Simulation summary

1. reaction Mo(C6H6)* → Mo* + C6H6* on Mo(110) precovered with 4.5 CN per nm², 1.12 nm² surface supercell: harmonic transition-state theory on RPBE//rev-vdW-DF2 (remark: the layer rearranges into a higher form than its reference, and a lower one may exist; only an estimate, as no saddle converged) log10 of the forward rate coefficient in s⁻¹ at 200 °C -16.7, log10 of the forward rate coefficient in s⁻¹ at 300 °C -11.5, log10 of the forward rate coefficient in s⁻¹ at 400 °C -7.9, log₁₀(k_−1/s⁻¹), reverse step, per site with θ = 1 for each reacting adsorbate, T = 300 °C -1.0
2. TiI3* decomposition to TiI2* + I* on the Si termination of C49-TiSi2(021) in the a < c < b cell setting: harmonic transition-state theory on optB88-vdW//rev-vdW-DF2 (remark: the same calculation in rev-vdW-DF2 missed its lab check on barriers) log10 of the forward rate coefficient in s⁻¹ at 200 °C 10.0, log10 of the forward rate coefficient in s⁻¹ at 300 °C 10.4, log10 of the forward rate coefficient in s⁻¹ at 400 °C 10.7, log₁₀(k_−1/s⁻¹), reverse step, per site with θ = 1 for each reacting adsorbate, T = 300 °C 7.1
3. the reaction SiClN(CH3)2* → SiN(CH3)2* + Cl* on Si-terminated hexagonal MoSi2(10-11): harmonic transition-state theory on r2SCAN+rVV10//rev-vdW-DF2 (remark: the same calculation in rev-vdW-DF2 missed its lab check on barriers) log10 of the forward rate coefficient in s⁻¹ at 200 °C 6.8, log10 of the forward rate coefficient in s⁻¹ at 300 °C 8.0, log10 of the forward rate coefficient in s⁻¹ at 400 °C 8.8, log₁₀(k_−1/s⁻¹), reverse step, per site with θ = 1 for each reacting adsorbate, T = 300 °C 3.6
4. reaction Ti(N(CH3)2)2(NH2)Cl* → Ti(N(CH3)2)2(HCl)(NH)* on N/Ti-terminated TiN(100): harmonic transition-state theory on RPBE//rev-vdW-DF2 log10 of the forward rate coefficient in s⁻¹ at 200 °C -5.6, log10 of the forward rate coefficient in s⁻¹ at 300 °C -1.8, log10 of the forward rate coefficient in s⁻¹ at 400 °C 0.9, log10 kr (s⁻¹) for the reverse reaction at 300 °C 13.1
5. SiClI_ads → SiCl_ads + I_ads on silicon-terminated Mo3Si(110): harmonic transition-state theory on r2SCAN+rVV10//rev-vdW-DF2 (remark: the same calculation in rev-vdW-DF2 missed its lab check on barriers) log10 of the forward rate coefficient in s⁻¹ at 200 °C 10.8, log10 of the forward rate coefficient in s⁻¹ at 300 °C 11.2, log10 of the forward rate coefficient in s⁻¹ at 400 °C 11.4, log₁₀(k_−1/s⁻¹), reverse step, per site with θ = 1 for each reacting adsorbate, T = 300 °C 9.4
6. reaction (EtCp)* → cyclo[C(CHCH3)CHCHCHCH]* + H* on Ru/Si-terminated CsCl-type RuSi(110): harmonic transition-state theory on rev-vdW-DF2 (remark: this method missed its lab check on barriers) log10 of the forward rate coefficient in s⁻¹ at 200 °C 8.9, log10 of the forward rate coefficient in s⁻¹ at 300 °C 9.7, log10 of the forward rate coefficient in s⁻¹ at 400 °C 10.3, log₁₀(k_−1/s⁻¹), reverse step, per site with θ = 1 for each reacting adsorbate, T = 300 °C 10.2
7. elementary step SiH3OCH(CH2N(CH3)2)(CH3)* → SiH2OCH(CH2N(CH3)2)(CH3)* + H* on the nickel-terminated (100) surface of δ-Ni2Si (lattice parameters b < a < c): harmonic transition-state theory on RPBE//rev-vdW-DF2 (remark: it probably has a faster way to split) log10 of the forward rate coefficient in s⁻¹ at 200 °C 13.0, log10 of the forward rate coefficient in s⁻¹ at 300 °C 13.0, log10 of the forward rate coefficient in s⁻¹ at 400 °C 13.0, log₁₀(k_−1/s⁻¹), reverse step, per site with θ = 1 for each reacting adsorbate, T = 300 °C 12.6, log10 of the reactive sticking coefficient at 300 °C 0.0
8. conversion of adsorbed RuO3(OH) and adsorbed hydrogen into adsorbed RuO3 and adsorbed H2O on Ru(10-11): harmonic transition-state theory on rev-vdW-DF2 (remark: this method missed its lab check on barriers; a bond is so stretched that an adsorbate may be little more than its pieces; the saddle is only one stage's, and another may be higher; the barrier may be far too high, as the path may not begin at the reactant's lowest pose; the path may not begin at the reactant's pose; DFT didn't follow the whole path) log10 of the forward reaction rate per site in s⁻¹ at unit coverages and 200 °C 1.3, log10 of the forward reaction rate per site in s⁻¹ at unit coverages and 300 °C 3.4, log10 of the forward reaction rate per site in s⁻¹ at unit coverages and 400 °C 4.9
9. *Al(CH3CH(CH2)CH3)3Cl → *Al(CH3CH(CH2)CH3)3 + *Cl on NiAl(110) (Al/Ni termination): harmonic transition-state theory on optB88-vdW//rev-vdW-DF2 (remark: the same calculation in rev-vdW-DF2 missed its lab check on barriers) log10 of the forward rate coefficient in s⁻¹ at 200 °C 8.8, log10 of the forward rate coefficient in s⁻¹ at 300 °C 9.6, log10 of the forward rate coefficient in s⁻¹ at 400 °C 10.2, log₁₀(k_−1/s⁻¹), reverse step, per site with θ = 1 for each reacting adsorbate, T = 300 °C 9.8
10. bond scission of adsorbed CH3C(N)CH2O that gives CH3C(CH2)N* and O* on copper (111): harmonic transition-state theory on RPBE//rev-vdW-DF2 log10 of the forward rate coefficient in s⁻¹ at 200 °C -0.3, log10 of the forward rate coefficient in s⁻¹ at 300 °C 2.0, log10 of the forward rate coefficient in s⁻¹ at 400 °C 3.5, log₁₀(k_−1/s⁻¹), reverse step, per site with θ = 1 for each reacting adsorbate, T = 300 °C 8.2
11. the reaction BCl* → B* + Cl* on Rh(111): harmonic transition-state theory on r2SCAN+rVV10//rev-vdW-DF2 (remark: the same calculation in rev-vdW-DF2 missed its lab check on barriers; the slab's lower magnetic state isn't used) log10 of the forward rate coefficient in s⁻¹ at 200 °C 2.2, log10 of the forward rate coefficient in s⁻¹ at 300 °C 4.0, log10 of the forward rate coefficient in s⁻¹ at 400 °C 5.2, log₁₀(k_−1/s⁻¹), reverse step, per site with θ = 1 for each reacting adsorbate, T = 300 °C 4.9
12. the reaction CCC* → C2* + C* on Si-terminated tetragonal WSi2(112): harmonic transition-state theory on rev-vdW-DF2 (remark: this method missed its lab check on barriers; the surface itself rearranges) log10 of the forward rate coefficient in s⁻¹ at 200 °C -6.8, log10 of the forward rate coefficient in s⁻¹ at 300 °C -3.3, log10 of the forward rate coefficient in s⁻¹ at 400 °C -0.8, log₁₀(k_−1/s⁻¹), reverse step, per site with θ = 1 for each reacting adsorbate, T = 300 °C 4.5